When CsKLi2ZrSe4 (space group P2) (-2% uniaxial strain along [100]) is calculated with GGA-PBEsol, the calculated smallest direct gap is 2.415 eV.
When ordered Mg0.75Cd0.25S0.25Se0.25Te0.5 (space group No. 8) (at p = 1 GPa) is calculated with HSEsol, the calculated smallest direct gap is 2.318 eV.
When BeCd3Te4 (space group I-42m) is calculated with GW (G0W0@r²SCAN), the calculated smallest direct gap is 2.229 eV.
When 2H-YCuO2 (space group P63/mmc) (+2.4% shear strain between [11-20] and [1-100]) is calculated with WC, the calculated smallest direct gap is 2.704 eV.
When ordered Mg0.2Cd0.4Zn0.4Se (space group No. 44) is calculated with GGA-PBEsol, the calculated smallest direct gap is 1.013 eV.
We ran r²SCANh on ZrGeO4 (space group Cmmm) and found that its calculated smallest direct gap is 2.898 eV.
We ran GGA-PBEsol on TaScN2O (space group No. 26) and found that its calculated smallest direct gap is 1.802 eV.
When Pb4ZnSSe4 (space group R3m) is calculated with PBE0, the calculated smallest direct gap is 2.476 eV.
We ran LC-ωPBE+SOC on In2Al5Sb4As3 (space group R3m) and found that its calculated smallest direct gap is 5.333 eV.
We ran HSE on ZnCu2GeTe4 (space group No. 82) ([100] axis strained uniaxially by +2%) and found that its calculated smallest direct gap is 0.694 eV.
When SnMg2O4 (space group No. 55) (with the lattice vectors of Cd2SnO4) is calculated with GGA-PBEsol, the calculated smallest direct gap is 2.088 eV.
We ran GGA-PBEsol on BiCdS2Br (space group No. 12) and found that its calculated smallest direct gap is 1.726 eV.
We ran HSE on CdLi2SiSe4 (space group No. 82) ([100] axis strained uniaxially by -0.8%) and found that its calculated smallest direct gap is 3.483 eV, its energy relative to the unstrained cell is 0.149 meV/atom and its uniaxial stress, positive in tension is -0.243 GPa.
We ran r²SCAN+D3(BJ)-ATM on LiIrO2 (space group P-3m1) and found that its calculated smallest direct gap is 2.150 eV.
When cubic WO3 (biaxially strained by +1.2% in the (111) plane) is calculated with HSE, the calculated smallest direct gap is 2.733 eV, the energy relative to the unstrained cell is 4.081 meV/atom and the mean in-plane stress, positive in tension is 4.015 GPa. Measurements on unstrained WO3 (P21/c) find a smallest direct gap of 3.5 eV (direct optical gap, photoelectrochemical).
We ran HSE06+D3 on dry ice (CO2) (at p = 6 GPa) and found that its calculated smallest direct gap is 9.086 eV.
We ran r²SCAN on RhNbGe (space group No. 216) ([110] axis strained uniaxially by +1.5%) and found that its calculated smallest direct gap is 1.226 eV.
When AuGaS2 (space group I-42d) is calculated with evGW@r²SCAN, the calculated smallest direct gap is 0.939 eV.
When Ag2RbFrTe2 (space group No. 164) is calculated with r²SCAN, the calculated smallest direct gap is 0.828 eV.
We ran TM on NaRa2O6Br (space group Fm-3m) and found that its calculated smallest direct gap is 0.901 eV.
When In2ScAlAs4 (space group R3m) is calculated with HSE, the calculated smallest direct gap is 1.471 eV and the hole mass (harmonic mean over directions) is 0.299 m_e.
We ran DD-r²SCANH+SOC on Y2KF7 (space group No. 65) (with the lattice vectors of KSc2F7) and found that its calculated smallest direct gap is 11.66 eV.
When Pb2AgLiI6 (space group No. 146) is calculated with r²SCAN, the calculated smallest direct gap is 2.812 eV.
When BaAg2SiSe4 (space group I-42m) is calculated with HISS, the calculated smallest direct gap is 2.279 eV, the hole mass (harmonic mean over directions) is 0.420 m_e, the shear modulus (Hill average) is 16.36 GPa, the Young's modulus (Hill average) is 43.79 GPa, the elastic constant C11 is 73.10 GPa and the elastic constant C12 is 52.08 GPa.
We ran DD-r²SCANH on rhombohedral BS and found that its calculated smallest direct gap is 4.482 eV.
We ran HSE on HfSi3C4 (space group No. 38) and found that its calculated smallest direct gap is 2.511 eV.
We ran GGA-PBEsol on ordered Ga0.5Al0.5As0.75Sb0.25 (space group No. 5) (biaxially strained by -3% in the (001) plane) and found that its calculated smallest direct gap is 0.690 eV.
When SnCdCuAgSeS3 (space group No. 1) (biaxially strained by -3% in the (010) plane) is calculated with HISS, the calculated smallest direct gap is 1.697 eV, the energy relative to the unstrained cell is 10.65 meV/atom and the mean in-plane stress, positive in tension is -2.389 GPa.
When AuBa2As (space group No. 225) is calculated with M06-HF, the calculated smallest direct gap is 5.350 eV.
When Al2CaTe4 (space group No. 97) is calculated with r²SCAN, the calculated smallest direct gap is 1.850 eV.
When Mg2SrTeO6 (space group No. 148) (at p = 7.5 GPa) is calculated with DD-RSH-CAM, the calculated smallest direct gap is 7.819 eV.
We ran HSE12s on AlY2ScO6 (space group No. 12) (with the lattice vectors of ScIn2AlO6) and found that its calculated smallest direct gap is 6.181 eV.